Relaxed structures from a DFT study of O on N's site at the coherent twin boundary through the cations on (111) in ZrN (Fm-3m)

They can include metastable forms and reference structures, such as a clean host or a free molecule. Learned potentials proposed many of the starting structures, and made any amorphous part.

A guest at one site (N125OZr126), relaxed in r2SCAN:
252
Lattice="9.7285 0 0 -4.8643 8.4252 0 0 0 37.2119" pbc="T T T"
Zr 1.622 0.936 1.271
Zr 4.864 0.934 1.27
Zr 8.106 0.936 1.271
Zr 0 3.747 1.266
Zr 3.241 3.746 1.27
Zr 6.487 3.746 1.27
Zr -1.619 6.551 1.266
Zr 1.619 6.551 1.266
Zr 4.864 6.552 1.271
N 0 1.874 2.579
N 3.248 1.875 2.579
N 6.481 1.875 2.579
N -1.62 4.682 2.587
N 1.62 4.682 2.587
N 4.864 4.675 2.579
N -3.242 7.488 2.579
N 0 7.487 2.587
N 3.242 7.488 2.579
Zr 0 0 3.913
Zr 3.235 0.005 3.906
Zr 6.493 0.005 3.906
Zr 1.622 2.799 3.906
Zr 4.864 2.808 3.91
Zr 8.106 2.799 3.906
Zr 0 5.617 3.928
Zr 3.251 5.621 3.906
Zr 6.478 5.621 3.906
N 1.622 0.937 5.261
N 4.864 0.935 5.256
N 8.106 0.937 5.261
N 0 3.748 5.254
N 3.242 3.745 5.256
N 6.487 3.745 5.256
N -1.618 6.551 5.254
N 1.618 6.551 5.254
N 4.864 6.552 5.261
Zr 0 1.926 6.512
Zr -3.196 7.462 6.512
Zr 3.196 7.462 6.512
Zr 3.238 1.87 6.567
Zr 6.49 1.87 6.567
Zr -1.627 4.678 6.572
Zr 1.627 4.678 6.572
Zr 4.864 4.686 6.567
Zr 0 7.495 6.572
O 0 0 7.827
N 4.864 2.808 7.845
N 0 5.617 7.846
N 3.228 0.001 7.851
N 6.5 0.001 7.851
N 1.615 2.795 7.851
N 8.113 2.795 7.851
N 3.251 5.629 7.851
N 6.477 5.629 7.851
Zr 4.864 0.938 9.247
Zr 0 3.739 9.248
Zr 3.244 3.744 9.247
Zr 6.484 3.744 9.247
Zr -1.626 6.556 9.248
Zr 1.626 6.556 9.248
Zr 1.641 0.947 9.278
Zr 8.088 0.947 9.278
Zr 4.864 6.53 9.278
N 0 0 10.617
N 0 5.617 10.649
N 3.243 0.006 10.653
N 6.486 0.006 10.653
N 1.627 2.805 10.653
N 4.864 2.808 10.655
N 8.101 2.805 10.653
N 3.248 5.613 10.653
N 6.48 5.613 10.653
Zr 0 1.867 11.925
Zr 3.246 1.874 11.935
Zr 6.483 1.874 11.935
Zr -1.622 4.68 11.928
Zr 1.622 4.68 11.928
Zr 4.864 4.677 11.935
Zr -3.247 7.492 11.925
Zr 0 7.49 11.928
Zr 3.247 7.492 11.925
N 1.621 0.936 13.24
N 4.864 0.936 13.242
N 8.107 0.936 13.24
N 0 3.745 13.235
N 3.242 3.745 13.242
N 6.486 3.745 13.242
N -1.621 6.553 13.235
N 1.621 6.553 13.235
N 4.864 6.553 13.24
Zr 0 0 14.593
Zr -1.62 2.81 14.591
Zr 1.62 2.81 14.591
Zr 4.864 2.808 14.593
Zr -3.241 5.617 14.591
Zr 0 5.617 14.591
Zr 3.241 5.617 14.591
Zr -1.621 8.423 14.591
Zr 1.621 8.423 14.591
N 0 1.872 15.911
N 3.242 1.872 15.911
N 6.487 1.872 15.911
N -1.621 4.681 15.911
N 1.621 4.681 15.911
N 4.864 4.682 15.911
N -3.243 7.489 15.911
N 0 7.489 15.911
N 3.243 7.489 15.911
Zr 1.621 0.936 17.222
Zr 4.864 0.936 17.223
Zr 8.107 0.936 17.222
Zr 0 3.744 17.22
Zr 3.243 3.744 17.223
Zr 6.485 3.744 17.223
Zr -1.622 6.553 17.22
Zr 1.622 6.553 17.22
Zr 4.864 6.553 17.222
N 0 0 18.551
N 3.243 0 18.551
N 6.486 0 18.551
N -1.621 2.808 18.551
N 1.621 2.808 18.551
N 4.864 2.808 18.552
N -3.243 5.617 18.551
N 0 5.617 18.55
N 3.243 5.617 18.551
Zr 0 1.873 19.881
Zr 3.243 1.872 19.881
Zr 6.486 1.872 19.881
Zr -1.621 4.681 19.881
Zr 1.621 4.681 19.881
Zr 4.864 4.681 19.881
Zr -3.243 7.489 19.881
Zr 0 7.489 19.881
Zr 3.243 7.489 19.881
N 1.622 0.936 21.192
N 4.864 0.936 21.192
N 8.107 0.936 21.192
N 0 3.744 21.192
N 3.243 3.744 21.192
N 6.486 3.744 21.192
N -1.622 6.553 21.192
N 1.622 6.553 21.192
N 4.864 6.553 21.192
Zr 0 0 22.511
Zr 3.243 0 22.511
Zr 6.485 0 22.511
Zr -1.622 2.809 22.511
Zr 1.622 2.809 22.511
Zr 4.864 2.808 22.511
Zr -3.243 5.616 22.511
Zr 0 5.617 22.51
Zr 3.243 5.616 22.511
N 0 1.872 23.863
N 3.242 1.872 23.864
N 6.486 1.872 23.864
N -1.621 4.681 23.864
N 1.621 4.681 23.864
N 4.864 4.681 23.864
N -3.243 7.489 23.863
N 0 7.489 23.864
N 3.243 7.489 23.863
Zr 1.621 0.936 25.173
Zr 4.864 0.936 25.173
Zr 8.107 0.936 25.173
Zr 0 3.744 25.173
Zr 3.243 3.744 25.173
Zr 6.485 3.744 25.173
Zr -1.622 6.553 25.173
Zr 1.622 6.553 25.173
Zr 4.864 6.553 25.173
N 0 0 26.449
N 3.243 0 26.45
N 6.486 0 26.45
N -1.621 2.808 26.45
N 1.621 2.808 26.45
N 4.864 2.808 26.451
N -3.243 5.617 26.45
N 0 5.617 26.45
N 3.243 5.617 26.45
Zr 0 1.872 27.851
Zr 3.243 1.872 27.852
Zr 6.486 1.872 27.852
Zr -1.621 4.681 27.851
Zr 1.621 4.681 27.851
Zr 4.864 4.681 27.852
Zr -3.243 7.489 27.851
Zr 0 7.489 27.851
Zr 3.243 7.489 27.851
N 0 0 29.251
N 3.242 0 29.253
N 6.486 0 29.253
N -1.621 2.808 29.253
N 1.621 2.808 29.253
N 4.864 2.808 29.255
N -3.243 5.617 29.253
N 0 5.617 29.255
N 3.243 5.617 29.253
Zr 1.62 0.935 30.537
Zr 4.864 0.936 30.534
Zr 8.108 0.935 30.537
Zr 0 3.743 30.534
Zr 3.242 3.745 30.534
Zr 6.486 3.745 30.534
Zr -1.622 6.554 30.534
Zr 1.622 6.554 30.534
Zr 4.864 6.554 30.537
N 0 1.875 31.842
N 3.245 1.873 31.841
N 6.484 1.873 31.841
N -1.621 4.681 31.842
N 1.621 4.681 31.842
N 4.864 4.678 31.841
N -3.241 7.488 31.842
N 0 7.489 31.842
N 3.241 7.488 31.842
Zr 0 0 33.189
Zr 3.241 0.001 33.192
Zr 6.487 0.001 33.192
Zr 1.622 2.807 33.192
Zr 4.864 2.808 33.191
Zr 8.107 2.807 33.192
Zr 0 5.617 33.193
Zr 3.245 5.617 33.192
Zr 6.484 5.617 33.192
N 1.62 0.935 34.515
N 4.864 0.935 34.513
N 8.108 0.935 34.515
N 0 3.745 34.513
N 3.242 3.745 34.513
N 6.487 3.745 34.513
N -1.621 6.552 34.513
N 1.621 6.552 34.513
N 4.864 6.554 34.515
Zr 0 1.875 35.825
Zr 3.244 1.873 35.826
Zr 6.485 1.873 35.826
Zr -1.621 4.681 35.83
Zr 1.621 4.681 35.83
Zr 4.864 4.679 35.826
Zr -3.241 7.488 35.825
Zr 0 7.489 35.83
Zr 3.241 7.488 35.825
N 0 0 37.153
N 3.242 0.001 37.155
N 6.487 0.001 37.155
N 1.622 2.807 37.155
N 4.864 2.808 37.158
N 8.106 2.807 37.155
N 0 5.617 37.152
N 3.245 5.617 37.155
N 6.484 5.617 37.155

A guest at one site (N125OZr126), relaxed in r2SCAN:
252
Lattice="9.7285 0 0 -4.8643 8.4252 0 0 0 37.2119" pbc="T T T"
Zr 1.621 0.936 1.284
Zr 4.854 0.948 1.264
Zr 8.117 0.948 1.264
Zr -0.005 3.73 1.264
Zr 3.248 3.73 1.264
Zr 6.486 3.745 1.284
Zr -1.637 6.556 1.264
Zr 1.621 6.553 1.294
Zr 4.879 6.556 1.264
N 0.008 1.868 2.606
N 3.235 1.868 2.606
N 6.486 1.867 2.575
N -1.617 4.683 2.575
N 1.621 4.688 2.579
N 4.86 4.683 2.575
N -3.243 7.498 2.606
N 0.006 7.486 2.579
N 3.237 7.486 2.579
Zr 6.486 0.018 3.922
Zr -1.62 2.808 3.904
Zr 4.863 2.808 3.904
Zr 1.621 2.884 3.861
Zr -3.243 5.618 3.904
Zr -0.016 5.608 3.922
Zr 3.258 5.608 3.922
Zr -1.556 8.387 3.861
Zr 4.799 8.387 3.861
O 1.621 0.936 5.262
N 4.832 0.939 5.261
N 8.139 0.939 5.261
N 0.014 3.715 5.261
N 3.229 3.715 5.261
N 6.486 3.745 5.256
N -1.64 6.579 5.261
N 1.621 6.553 5.252
N 4.883 6.579 5.261
Zr 6.486 1.86 6.543
Zr -1.611 4.687 6.543
Zr 4.853 4.687 6.543
Zr -0.061 1.908 6.617
Zr 3.304 1.908 6.617
Zr 1.621 4.681 6.566
Zr -3.243 7.418 6.617
Zr 0 7.489 6.566
Zr 3.243 7.489 6.566
N 0.006 0.003 7.831
N 3.237 0.003 7.831
N 6.486 0.001 7.849
N -1.622 2.809 7.85
N 1.621 2.802 7.831
N 4.865 2.809 7.85
N -3.243 5.616 7.85
N -0.001 5.616 7.849
N 3.243 5.616 7.849
Zr 1.621 0.936 9.24
Zr 6.486 3.745 9.236
Zr 1.621 6.553 9.244
Zr 4.867 0.933 9.253
Zr 8.105 0.933 9.253
Zr 0.002 3.748 9.253
Zr 3.241 3.748 9.253
Zr -1.617 6.552 9.253
Zr 4.86 6.552 9.253
N 0.002 0.001 10.648
N 3.24 0.001 10.648
N -1.622 2.808 10.649
N 1.621 2.806 10.648
N 4.864 2.808 10.649
N -3.243 5.617 10.649
N 0.003 5.619 10.649
N 3.24 5.619 10.649
N 1.621 8.421 10.649
Zr -0.001 1.873 11.93
Zr 3.244 1.873 11.93
Zr 6.486 1.875 11.93
Zr -1.624 4.679 11.93
Zr 1.621 4.682 11.935
Zr 4.866 4.679 11.93
Zr -3.243 7.488 11.93
Zr 0.001 7.488 11.935
Zr 3.242 7.488 11.935
N 1.621 0.936 13.236
N 4.864 0.936 13.238
N 8.107 0.936 13.238
N 0 3.744 13.238
N 3.243 3.744 13.238
N 6.486 3.745 13.241
N -1.622 6.553 13.238
N 1.621 6.553 13.241
N 4.865 6.553 13.238
Zr 0 0 14.589
Zr 3.242 0 14.589
Zr 6.486 0 14.589
Zr -1.621 2.808 14.588
Zr 1.621 2.808 14.589
Zr 4.863 2.808 14.588
Zr -3.243 5.618 14.588
Zr 0 5.617 14.589
Zr 3.243 5.617 14.589
N -0.001 1.873 15.911
N 3.244 1.873 15.911
N 6.486 1.873 15.91
N -1.622 4.68 15.91
N 1.621 4.681 15.91
N 4.865 4.68 15.91
N -3.243 7.488 15.911
N 0 7.489 15.91
N 3.243 7.489 15.91
Zr 1.621 0.936 17.222
Zr 4.864 0.936 17.223
Zr 8.107 0.936 17.223
Zr 0 3.745 17.223
Zr 3.243 3.745 17.223
Zr 6.486 3.745 17.223
Zr -1.621 6.553 17.223
Zr 1.621 6.553 17.223
Zr 4.864 6.553 17.223
N 0 0 18.551
N 3.243 0 18.551
N 6.486 0 18.551
N -1.621 2.808 18.55
N 1.621 2.808 18.551
N 4.864 2.808 18.55
N -3.243 5.617 18.55
N 0 5.617 18.551
N 3.243 5.617 18.551
Zr -0.001 1.873 19.879
Zr 3.243 1.873 19.879
Zr 6.486 1.872 19.879
Zr -1.622 4.681 19.879
Zr 1.621 4.68 19.879
Zr 4.864 4.681 19.879
Zr -3.243 7.488 19.879
Zr -0.001 7.489 19.879
Zr 3.244 7.489 19.879
N 1.621 0.936 21.191
N 4.865 0.936 21.192
N 8.107 0.936 21.192
N 0 3.745 21.192
N 3.243 3.745 21.192
N 6.486 3.745 21.192
N -1.621 6.553 21.192
N 1.621 6.553 21.191
N 4.864 6.553 21.192
Zr 0 0 22.513
Zr 3.243 0 22.513
Zr 6.486 0 22.513
Zr -1.621 2.808 22.512
Zr 1.621 2.808 22.513
Zr 4.864 2.808 22.512
Zr -3.243 5.617 22.512
Zr 0 5.617 22.513
Zr 3.243 5.617 22.513
N 0 1.872 23.863
N 3.243 1.872 23.863
N 6.486 1.873 23.863
N -1.622 4.68 23.863
N 1.621 4.681 23.863
N 4.865 4.68 23.863
N -3.243 7.489 23.863
N 0 7.489 23.863
N 3.243 7.489 23.863
Zr 1.621 0.936 25.17
Zr 4.864 0.936 25.171
Zr 8.107 0.936 25.171
Zr 0 3.745 25.171
Zr 3.243 3.745 25.171
Zr 6.486 3.745 25.173
Zr -1.621 6.553 25.171
Zr 1.621 6.553 25.172
Zr 4.864 6.553 25.171
N 0.001 0.001 26.452
N 3.242 0.001 26.452
N 6.486 0 26.451
N -1.621 2.808 26.451
N 1.621 2.807 26.452
N 4.864 2.808 26.451
N -3.243 5.617 26.451
N 0 5.617 26.451
N 3.243 5.617 26.451
Zr -0.001 1.873 27.853
Zr 3.244 1.873 27.853
Zr 6.486 1.872 27.852
Zr -1.621 4.681 27.852
Zr 1.621 4.68 27.853
Zr 4.864 4.681 27.852
Zr -3.243 7.488 27.853
Zr 0 7.489 27.853
Zr 3.243 7.489 27.853
N 6.486 0 29.254
N -1.623 2.809 29.253
N 1.621 2.81 29.257
N 4.866 2.809 29.253
N -3.243 5.615 29.253
N 0 5.617 29.254
N 3.243 5.617 29.254
N -1.62 8.424 29.257
N 4.863 8.424 29.257
Zr 1.621 0.936 30.521
Zr 4.866 0.939 30.534
Zr 8.105 0.939 30.534
Zr -0.004 3.745 30.534
Zr 3.247 3.745 30.534
Zr 6.486 3.745 30.538
Zr -1.623 6.549 30.534
Zr 4.866 6.549 30.534
Zr 1.621 6.553 30.527
N 0.006 1.869 31.843
N 3.236 1.869 31.843
N 6.486 1.866 31.84
N -1.616 4.684 31.84
N 1.621 4.682 31.84
N 4.859 4.684 31.84
N -3.243 7.497 31.843
N 0.001 7.488 31.84
N 3.242 7.488 31.84
Zr 6.486 0.001 33.197
Zr 1.621 2.812 33.196
Zr 4.872 2.813 33.189
Zr 8.1 2.813 33.189
Zr -0.001 5.616 33.197
Zr 3.244 5.616 33.197
Zr 6.486 5.608 33.189
Zr -1.618 8.423 33.196
Zr 4.861 8.423 33.196
N 1.621 0.936 34.505
N 4.861 0.939 34.513
N 8.111 0.939 34.513
N -0.001 3.74 34.513
N 3.244 3.74 34.513
N 6.486 3.745 34.524
N -1.626 6.554 34.513
N 1.621 6.553 34.509
N 4.868 6.554 34.513
Zr 0.004 1.87 35.828
Zr 3.239 1.87 35.828
Zr 6.486 1.867 35.825
Zr -1.617 4.683 35.825
Zr 1.621 4.686 35.82
Zr 4.859 4.683 35.825
Zr -3.243 7.494 35.828
Zr 0.005 7.486 35.82
Zr 3.238 7.486 35.82
N 4.874 2.814 37.146
N 8.098 2.814 37.146
N 6.486 5.606 37.146
N 1.621 2.813 37.151
N 0.004 5.619 37.163
N 3.239 5.619 37.163
N -1.617 8.423 37.151
N 1.621 8.42 37.163
N 4.86 8.423 37.151

A guest at one site (N125OZr126), relaxed in r2SCAN:
252
Lattice="9.7285 0 0 -4.8643 8.4252 0 0 0 37.2119" pbc="T T T"
Zr 1.566 0.904 1.223
Zr 4.92 0.904 1.223
Zr 3.243 3.808 1.223
Zr 8.107 0.946 1.283
Zr 0.005 3.742 1.271
Zr 6.481 3.742 1.271
Zr 1.613 6.548 1.283
Zr 4.873 6.548 1.283
Zr -1.621 6.559 1.271
N 0.02 1.873 2.583
O 3.243 1.872 2.579
N 6.465 1.873 2.583
N -1.621 4.681 2.591
N 1.631 4.663 2.583
N 4.855 4.663 2.583
N -3.232 7.506 2.583
N -0.011 7.506 2.583
N 3.243 7.489 2.589
Zr 0.01 0.006 3.907
Zr 6.476 0.006 3.907
Zr 8.107 2.793 3.897
Zr 0.013 5.624 3.897
Zr 3.243 5.605 3.907
Zr 6.473 5.624 3.897
Zr 1.57 2.838 3.955
Zr 4.916 2.838 3.955
Zr -1.621 8.366 3.955
N 1.621 0.936 5.251
N 4.864 0.936 5.251
N 8.107 0.936 5.263
N -0.004 3.747 5.256
N 3.243 3.745 5.251
N 6.49 3.747 5.256
N -1.621 6.548 5.256
N 1.621 6.553 5.263
N 4.865 6.553 5.263
Zr 3.243 1.872 6.547
Zr -1.621 4.681 6.546
Zr 0.007 1.866 6.57
Zr 6.479 1.866 6.57
Zr 1.63 4.678 6.57
Zr 4.855 4.678 6.57
Zr -3.245 7.498 6.57
Zr 0.002 7.498 6.57
Zr 3.243 7.489 6.56
N -1.621 2.811 7.845
N -3.241 5.616 7.845
N -0.002 5.616 7.845
N 3.243 -0.001 7.851
N 1.621 2.809 7.851
N 4.865 2.809 7.851
N 3.243 5.622 7.854
N 1.626 8.423 7.854
N 4.86 8.423 7.854
Zr 1.623 0.937 9.251
Zr 4.863 0.937 9.251
Zr 8.107 0.937 9.251
Zr -0.002 3.746 9.252
Zr 3.243 3.743 9.251
Zr 6.488 3.746 9.252
Zr -1.621 6.55 9.252
Zr 1.621 6.553 9.251
Zr 4.865 6.553 9.251
N -0.001 0 10.655
N 6.486 0 10.655
N -1.621 2.807 10.651
N 1.62 2.809 10.652
N 4.866 2.809 10.652
N -3.244 5.617 10.651
N 0.001 5.617 10.651
N 3.243 5.617 10.655
N -1.621 8.424 10.652
Zr 0.001 1.872 11.926
Zr 3.243 1.872 11.93
Zr 6.485 1.872 11.926
Zr -1.621 4.681 11.927
Zr 1.622 4.68 11.926
Zr 4.864 4.68 11.926
Zr -3.242 7.49 11.926
Zr -0.001 7.49 11.926
Zr 3.243 7.489 11.927
N 1.621 0.936 13.239
N 4.865 0.936 13.239
N 8.107 0.936 13.238
N 0.001 3.744 13.237
N 3.243 3.746 13.239
N 6.485 3.744 13.237
N -1.621 6.554 13.237
N 1.621 6.553 13.238
N 4.865 6.553 13.238
Zr 0 0 14.591
Zr 3.243 0 14.592
Zr 6.486 0 14.591
Zr -1.621 2.81 14.591
Zr 1.621 2.808 14.592
Zr 4.864 2.808 14.592
Zr -3.242 5.616 14.591
Zr -0.001 5.616 14.591
Zr 3.243 5.617 14.591
N 0 1.872 15.91
N 3.243 1.872 15.908
N 6.486 1.872 15.91
N -1.621 4.681 15.911
N 1.622 4.681 15.91
N 4.864 4.681 15.91
N -3.243 7.489 15.91
N 0.001 7.489 15.91
N 3.243 7.489 15.909
Zr 1.623 0.937 17.22
Zr 4.863 0.937 17.22
Zr 8.107 0.936 17.22
Zr 0 3.745 17.22
Zr 3.243 3.743 17.22
Zr 6.486 3.745 17.22
Zr -1.621 6.553 17.22
Zr 1.622 6.553 17.22
Zr 4.864 6.553 17.22
N 0 0 18.55
N 6.486 0 18.55
N -1.621 2.808 18.55
N -3.243 5.617 18.55
N 0 5.617 18.55
N 3.243 5.617 18.55
N 3.243 -0.001 18.551
N 1.621 2.809 18.551
N 4.865 2.809 18.551
Zr 0 1.872 19.88
Zr 3.243 1.872 19.88
Zr 6.486 1.872 19.88
Zr -1.621 4.681 19.88
Zr 1.622 4.681 19.88
Zr 4.864 4.681 19.88
Zr -3.243 7.489 19.88
Zr 0 7.489 19.88
Zr 3.243 7.489 19.882
N 1.622 0.936 21.191
N 4.864 0.936 21.191
N 8.107 0.936 21.191
N 0 3.744 21.191
N 3.243 3.744 21.191
N 6.485 3.744 21.191
N -1.621 6.553 21.191
N 1.621 6.553 21.191
N 4.865 6.553 21.191
Zr 0 0 22.509
Zr 3.243 -0.001 22.51
Zr 6.486 0 22.509
Zr -1.621 2.809 22.51
Zr 1.621 2.809 22.51
Zr 4.865 2.809 22.51
Zr -3.243 5.617 22.51
Zr 0 5.617 22.51
Zr 3.243 5.617 22.509
N 0 1.872 23.863
N 3.243 1.872 23.863
N 6.486 1.872 23.863
N -1.621 4.681 23.863
N 1.622 4.681 23.863
N 4.864 4.681 23.863
N -3.243 7.489 23.863
N 0.001 7.489 23.863
N 3.243 7.489 23.863
Zr 1.621 0.936 25.174
Zr 4.865 0.936 25.174
Zr 8.107 0.937 25.173
Zr 0 3.744 25.172
Zr 3.243 3.745 25.174
Zr 6.486 3.744 25.172
Zr -1.621 6.553 25.172
Zr 1.621 6.553 25.173
Zr 4.865 6.553 25.173
N 0 0 26.449
N 6.486 0 26.449
N -1.621 2.809 26.449
N 1.621 2.809 26.448
N 4.865 2.809 26.448
N -3.243 5.617 26.449
N 0 5.617 26.449
N 3.243 5.617 26.449
N -1.621 8.424 26.448
Zr 3.243 1.872 27.849
Zr -1.621 4.681 27.849
Zr 3.243 7.489 27.85
Zr 0 1.872 27.85
Zr 6.485 1.872 27.85
Zr 1.622 4.68 27.85
Zr 4.864 4.68 27.85
Zr -3.243 7.49 27.85
Zr 0 7.49 27.85
N 0 0 29.252
N 3.243 0.001 29.253
N 6.486 0 29.252
N -1.621 2.807 29.252
N 1.622 2.808 29.253
N 4.863 2.808 29.253
N -3.244 5.617 29.252
N 0.001 5.617 29.252
N 3.243 5.617 29.252
Zr 1.62 0.935 30.535
Zr 4.866 0.935 30.535
Zr 8.107 0.932 30.539
Zr 0 3.745 30.53
Zr 3.243 3.747 30.535
Zr 6.486 3.745 30.53
Zr -1.621 6.553 30.53
Zr 1.625 6.555 30.539
Zr 4.861 6.555 30.539
N 0.002 1.877 31.842
N 3.243 1.872 31.837
N 6.483 1.877 31.842
N -1.621 4.681 31.844
N 1.618 4.676 31.842
N 4.867 4.676 31.842
N -3.238 7.489 31.842
N -0.005 7.489 31.842
N 3.243 7.489 31.837
Zr 3.243 0.003 33.194
Zr 1.624 2.807 33.194
Zr 4.862 2.807 33.194
Zr 8.107 2.802 33.192
Zr 0.006 5.62 33.192
Zr 3.243 5.626 33.185
Zr 6.48 5.62 33.192
Zr 1.629 8.421 33.185
Zr 4.856 8.421 33.185
N 1.621 0.936 34.509
N 4.865 0.936 34.509
N 8.107 0.935 34.52
N -0.008 3.749 34.505
N 3.243 3.745 34.509
N 6.494 3.749 34.505
N -1.621 6.544 34.505
N 1.623 6.554 34.52
N 4.863 6.554 34.52
Zr 0.008 1.88 35.823
Zr 3.243 1.872 35.84
Zr 6.478 1.88 35.823
Zr -1.621 4.681 35.831
Zr 1.619 4.67 35.823
Zr 4.867 4.67 35.823
Zr -3.232 7.492 35.823
Zr -0.011 7.492 35.823
Zr 3.243 7.489 35.845
N 3.243 0.007 37.167
N -1.621 2.808 37.152
N 1.627 2.805 37.167
N 4.858 2.805 37.167
N -3.244 5.617 37.152
N 0.001 5.617 37.152
N 3.243 5.623 37.154
N 1.626 8.422 37.154
N 4.859 8.422 37.154
